First-principles data

When SnBi2Se4 (R-3m) is calculated with r2SCAN+rVV10, the ΔEf is -0.4 eV/atom.
We ran DFT-r2SCAN on Sc16Cu32Ga15Al (Im-3m) (no spin) and found that its ΔEf is -0.4 eV/atom.
When rock-salt HgO (Fm-3m) is calculated with DFT-r2SCAN, the ΔEf is -0.2 eV/atom. As measured, HgO (yellow, Pnma) has a formation enthalpy of -90.46 kJ/mol (298 K).
We ran r2SCANh on MnIn7As8S32 (I-4) and found that its ΔEf is -0.3 eV/atom.
We ran DFT-r2SCAN on Be2ZnTe3 (Imm2) and found that its ΔEf is -0.5 eV/atom.
When B2 BeCu is calculated with r2SCAN+rVV10, the ΔEf is -0.1 eV/atom.
We ran DFT-r2SCAN on Sn2LaCa (Pmmn) and found that its ΔEf is -0.8 eV/atom.
We ran DFT-HSE06 on AlZnON (P3m1) and found that its ΔEf is -1.6 eV/atom.